{"formula": "cubic double perovskite Ba₂CaOsO₆", "case": "(110)-oriented surface, slab thickness = 11.9 Å", "xc": "PET-OMat-S (machine-learned potential)", "specific surface energy [J m⁻²]": 0.9}
{"formula": "vacancy-ordered double perovskite Cs₂SnCl₆", "case": "(111)-oriented surface, slab thickness = 11.9 Å", "xc": "GGA-PBEsol", "average nearest-neighbour interatomic distance [Å]": 2.704, "film thickness t from the outermost nuclear positions [Å]": 8.802, "minimum distance between any two atoms [Å]": 2.442}
{"formula": "zinc-blende InP", "expt.": "band gap 1.34 eV (298 K)", "xc": "GGA-PBE", "computed energy gap [eV]": 0.4}
{"formula": "AlTaN₂O", "sg": "No. 9", "case": "neutral Oᵢ, supercell of 40 atoms", "xc": "HSE", "computed largest eigenvalue gap in the neighborhood of the Fermi level [eV]": 4.103, "computed highest occupied to lowest unoccupied eigenvalue gap [eV]": 4.103}